Simulation summary

In₂O₃:I (Ia-3, 4.17% of O sites, [I] = 1.9×10²¹ cm⁻³), periodic array of neutral dopants, at the undoped r2SCAN lattice, no spin-orbit coupling
functional: TASK on r2SCAN geometries
remark: the same calculation in HSE06 missed its lab check
absorption-edge blueshift of the pristine host in the rigid-band approximation (RBA) at equivalent electron doping: 1.623 eV
optical effective mass of the undoped host in the rigid-band approximation at the same electron concentration: 0.461 m_e
unscreened Drude plasma frequency of the pure host with equivalent rigid-band electron doping: 2.39 eV

ZnTe (F-43m) with N on 3.12% of the Te sites (5.6×10²⁰ cm⁻³), periodic array of neutral dopants, at the undoped r2SCAN+rVV10 lattice, no spin-orbit coupling
functional: LAK on r2SCAN geometries
remark: the same calculation in HSE06 missed its lab check
upward shift of the absorption onset energy: -0.242 eV
hole optical mass: 0.555 m_e
unscreened free-carrier plasma energy: 1.18 eV

Si-doped MgZnO₂ (Pmc2₁), 6.25% Si_Mg, 1.3×10²¹ cm⁻³, ordered alloy, periodic array of neutral dopants, at the undoped r2SCAN lattice, no spin-orbit coupling
functional: TASK on r2SCAN geometries
remark: the same calculation in HSE06 missed its lab check
absorption-edge blueshift of the pristine host in the rigid-band approximation (RBA) at equivalent electron doping: 1.508 eV
optical effective mass of the undoped host in the rigid-band approximation at the same electron concentration: 0.599 m_e
unscreened Drude plasma frequency of the pure host with equivalent rigid-band electron doping: 2.47 eV

Ge-doped GaSb (F-43m, 5.5×10²⁰ cm⁻³, 3.12% of Ga sites substituted), periodic array of neutral dopants, at the undoped r2SCAN+rVV10 lattice, no spin-orbit coupling
functional: LAK on r2SCAN geometries
remark: the same calculation in HSE06 missed its lab check
absorption-edge blueshift of the pristine host in the rigid-band approximation (RBA) at equivalent electron doping: 0.501 eV
optical effective mass of the undoped host in the rigid-band approximation at the same electron concentration: 0.178 m_e
unscreened Drude plasma frequency of the pure host with equivalent rigid-band electron doping: 2.06 eV

InSb (F-43m) with Sn on 3.12% of the In sites (4.5×10²⁰ cm⁻³), periodic array of neutral dopants, at the undoped r2SCAN+rVV10 lattice, no spin-orbit coupling
functional: LAK on r2SCAN geometries
remark: the same calculation in HSE06 missed its lab check
absorption-edge blueshift of the pristine host in the rigid-band approximation (RBA) at equivalent electron doping: 0.936 eV
optical effective mass of the undoped host in the rigid-band approximation at the same electron concentration: 0.185 m_e
unscreened Drude plasma frequency of the pure host with equivalent rigid-band electron doping: 1.83 eV

heavily zirconium-doped GaN (P63mc, 2.78% of the gallium replaced, 1.2×10²¹ dopant atoms/cm³), periodic array of neutral dopants, at the undoped r2SCAN lattice, no spin-orbit coupling
functional: LAK on r2SCAN geometries
remark: the same calculation in HSE06 missed its lab check
absorption-edge blueshift of the pristine host in the rigid-band approximation (RBA) at equivalent electron doping: 1.488 eV
optical effective mass of the undoped host in the rigid-band approximation at the same electron concentration: 0.460 m_e
unscreened Drude plasma frequency of the pure host with equivalent rigid-band electron doping: 1.91 eV

ZnSe (F-43m) with Br on 3.12% of the Se sites (6.9×10²⁰ cm⁻³), periodic array of neutral dopants, at the undoped r2SCAN lattice, no spin-orbit coupling
functional: TASK on r2SCAN geometries
remark: the same calculation in HSE06 missed its lab check
absorption-edge blueshift of the pristine host in the rigid-band approximation (RBA) at equivalent electron doping: 1.156 eV
optical effective mass of the undoped host in the rigid-band approximation at the same electron concentration: 0.412 m_e
unscreened Drude plasma frequency of the pure host with equivalent rigid-band electron doping: 1.52 eV

F-43m ZnSe with [N_Se] = 1.4×10²¹ cm⁻³ (6.25% of Se sites), periodic array of neutral dopants, at the undoped r2SCAN lattice, no spin-orbit coupling
functional: LAK on r2SCAN geometries
remark: the same calculation in HSE06 missed its lab check
absorption-edge blueshift of the pristine host in the rigid-band approximation (RBA) at equivalent hole doping: 0.414 eV
optical effective mass of the undoped host at the same hole concentration in the rigid-band approximation: 0.741 m_e
unscreened plasma energy of the undoped host in the rigid-band approximation at the same hole concentration: 1.60 eV

InN:Te (P6₃mc) with [Te] = 4.5×10²⁰ cm⁻³ (1.39% of N sites), periodic array of neutral dopants, at the undoped r2SCAN lattice, no spin-orbit coupling
functional: DFT (r2SCAN)
remark: the same calculation in HSE06 missed its lab check
absorption-edge blueshift of the pristine host in the rigid-band approximation (RBA) at equivalent electron doping: 1.357 eV
optical effective mass of the undoped host in the rigid-band approximation at the same electron concentration: 0.334 m_e
unscreened Drude plasma frequency of the pure host with equivalent rigid-band electron doping: 1.36 eV

F-43m ZnTe with [Br_Te] = 1.1×10²¹ cm⁻³ (6.25% of Te sites), periodic array of neutral dopants, at the undoped r2SCAN+rVV10 lattice, no spin-orbit coupling
functional: LAK on r2SCAN geometries
remark: the same calculation in HSE06 missed its lab check; the sampled k-points may miss some valleys
increase in the optical gap ΔE_g,opt (undoped host, equal electron density in jellium): 0.624 eV
m*_e,opt of the undoped host at matched carrier density with jellium compensation: 0.290 m_e
unscreened plasma frequency of the undoped host with the same number of electrons in a jellium background: 2.30 eV

γ-InSe (R3m) with 3.12 at.% of the Se sublattice occupied by Br (5.3×10^20 cm^-3), bulk layered crystal, periodic array of neutral dopants, site beside 3 In (in its layer's upper half, along z), at the undoped r2SCAN+rVV10 lattice, site symmetry 3m, no spin-orbit coupling
functional: TASK on r2SCAN+rVV10 geometries
remark: the same calculation in HSE06 missed its lab check; another form is close in energy, and other methods may prefer it
absorption-edge blueshift of the pristine host in the rigid-band approximation (RBA) at equivalent electron doping: 0.831 eV
optical effective mass of the undoped host in the rigid-band approximation at the same electron concentration: 0.398 m_e
unscreened Drude plasma frequency of the pure host with equivalent rigid-band electron doping: 1.36 eV

InN:S (P6₃mc) with [S] = 4.5×10²⁰ cm⁻³ (1.39% of N sites), periodic array of neutral dopants, at the undoped r2SCAN lattice, no spin-orbit coupling
functional: TASK on r2SCAN geometries
remark: the same calculation in HSE06 missed its lab check
absorption-edge blueshift of the pristine host in the rigid-band approximation (RBA) at equivalent electron doping: 1.279 eV
optical effective mass of the undoped host in the rigid-band approximation at the same electron concentration: 0.308 m_e
unscreened Drude plasma frequency of the pure host with equivalent rigid-band electron doping: 1.41 eV